Computed values

1. bare Pd(111), surface Pd atom (bonded to H and 9 Pd; level with the adsorbate-free surface's top heavy atom; one of 6 alike) beside reacted AsH3 (split into As (on Pd) and 3 × H (on Pd)), coverage 0.95 per nm²: RPBE ΔSCF on r2SCAN+rVV10 geometries (remark: its lab check passed, but had no case like this; other products may be lower) EB(Pd 3d5/2) (EF = 0, calibrated to one experimental line) 335.07 eV, ΔEB(Pd 3d5/2) relative to the substrate line -0.01 eV